Calculated properties

Crystal; Symmetry; System; experiment; Method; Calculated energy gap [eV]
Na₃Ag₃Sb₂ (sodium silver antimonide); R3̄m; uniaxial [0001] strain of +2%; -; vdW-DF2; 0.51
ordered CsIn₀.₅Ga₀.₅Se₂; C2; -; -; B3PW91; 3.61
ordered Cs₀.₅Rb₀.₅H₂N; Pm; with the lattice vectors of CsKH₄N₂; -; HSE12; 3.79
CaIn₂O₄ (calcium indium oxide); Fd3̄m; biaxially strained by -3.6% in the (001) plane, cell otherwise fixed; unstrained CaIn2O4 (Pnma): band gap 3.2 eV (powder, approximate, RuO2-loaded photocatalyst); PBEsol; 2.38